{"formula": "Sn3CdO4", "sg": "R-3m", "xc": "DFT-PBEsol", "formation energy [eV per atom]": -0.94}